second intermediate in the aqueous cleavage of the In-N bond of [In(OH)3-NH2]⁻ (a cluster model of InN in an alkali) by HF2⁻, 3 further explicit waters, etchant at 1 mol/L, a path on which the metal first binds the new group; at this point: with the bond whole and a new group other than water on the metal by B3LYP-D4/C-PCM (remark: continuum solvation is poor at so high a charge) => r(In–N_leaving) 2.311 Å
first transition state for In–N bond cleavage in InCl$_2$(H$_2$O)-NH$_2$ (InN cluster model) by HCl in water, 3 further explicit waters, etchant at 1 mol/L, its parts already together, a path on which the metal first binds the new group; at this point: In-Cl forms by B3LYP-D4/C-PCM => r(In–N_leaving) 2.202 Å, modulus of the imaginary frequency ω$_i$ 54 cm-1, forming In–Cl bond distance 3.422 Å, angle between the incoming and leaving groups at the reaction center 66 °